[PW6B95-D3(BJ)//ωB97X-D3(BJ)] the gas-phase ligand exchange PtCl2(CO)2 + Si2H6 → PtHCl(CO)2 + SiH3SiH2Cl (remark: not checked against measurements): 298 K reaction enthalpy = -60.4 kJ/mol
[PBE0-D3(BJ)//ωB97X-D3(BJ)] gas-phase abstraction Ir(MeCp)(chd) + O → Ir(cyclo[C(CH2)CHCHCHCH])(chd) + OH, chd: 1,3-cyclohexadiene (remark: the same calculation in ωB97M-V missed its lab check on transition metals' reaction enthalpies): 298 K reaction enthalpy = -51.1 kJ/mol
[r²SCAN-D4//PBE0-D3(BJ)] gas-phase reaction AlBr3 + NH3 → AlBr2(NH2) + HBr (remark: not checked against measurements): ΔH_298K for the reaction = 51.9 kJ/mol
[r²SCAN-D4//PBE0-D3(BJ)] gas-phase reaction TeMe2 + H2O → TeMe(OH) + CH4 (remark: not checked against measurements): ΔH_298K for the reaction = 8.3 kJ/mol
[PBE0-D3(BJ)] the gas-phase reaction InMe2(nPr) → InHMe2 + propene (remark: not checked against measurements): ΔH_298K for the reaction = 100.2 kJ/mol, reaction entropy at 298 K and 1 bar = 157 J/(mol K)
[ωB97M(2)//PBE0-D3(BJ)] gas-phase reaction Pt(MeCp)Me3 + H2O → PtMe3(OH) + MeCpH (remark: not checked against measurements; a structure keeps a stray imaginary mode): ΔH_298K for the reaction = 181.9 kJ/mol
[optB88-vdW//PBE0-D3(BJ)] gas-phase reaction Al(iPr-amd)(CH3)2 → Al(CH3CH(CH2)NC(CH3)NCH(CH3)CH3)(CH3) + CH4, iPr-amd: N,N'-diisopropylacetamidinate (remark: not checked against measurements): ΔH_298K of reaction = 127.7 kJ/mol
[r²SCAN-D4//PBE0-D3(BJ)] the gas-phase reaction Zr(CH3O)(MeCp)2(CH3) → Zr(CH3O)(MeCp)(CH3) + MeCp (remark: not checked against measurements): ΔH_298K of reaction = 362.2 kJ/mol
[r²SCAN-D4//PBE0-D3(BJ)] gas-phase reaction BMe3 + HF → BMe2F + CH4: ΔH_298K for the reaction = -154.3 kJ/mol
[ωB97M(2)//PBE0-D3(BJ)] the gas-phase reaction Al(C2H5)2(CH3O) → Al(C2H5)2 + CH3O (remark: not checked against measurements): ΔH_298K of reaction = 487.1 kJ/mol
[rev-vdW-DF2//PBE0-D3(BJ)] gas-phase reaction CH3C(CH3)NH → CH3C(CH3)N + H (remark: not checked against measurements): ΔH_298K of reaction = 376.8 kJ/mol
[CCSD(T)//PBE0-D3(BJ)] the gas-phase reaction Si3H8 → SiH3SiHSiH3 + H (remark: not checked against measurements): ΔH_298K of reaction = 361.0 kJ/mol
[PBE0-D3(BJ)] gas-phase reaction Sn(OtBu)4 + NH3 → Sn(NH2)(OtBu)3 + tBuOH (remark: not checked against measurements): ΔH_298K for the reaction = 30.3 kJ/mol, reaction entropy at 298 K and 1 bar = 56 J/(mol K)
[ωB97M(2)//PBE0-D3(BJ)] gas-phase reaction RuH2(CO)4 + NH3 → RuH(NH2)(CO)4 + H2 (remark: not checked against measurements): ΔH_298K for the reaction = 94.3 kJ/mol
[ωB97M(2)//PBE0-D3(BJ)] gas-phase reaction Al(C2H5)2(dmap) → Al(CH3N(CH3)CHCH(CH3)O)(C2H5) + C2H6, dmap: 1-dimethylamino-2-propoxide (remark: not checked against measurements): ΔH_298K of reaction = 156.1 kJ/mol
[ωB97M-V//ωB97X-D3(BJ)] the gas-phase abstraction SiF4 + H → SiF3 + HF: 298 K reaction enthalpy = 123.1 kJ/mol, Gibbs free energy of the products relative to the reactants at 100 °C and 1 bar = 101.4 kJ/mol, Gibbs free energy of the products relative to the reactants at 200 °C and 1 bar = 95.8 kJ/mol, Gibbs free energy of the products relative to the reactants at 300 °C and 1 bar = 90.4 kJ/mol, Gibbs free energy of the products relative to the reactants at 400 °C and 1 bar = 85.2 kJ/mol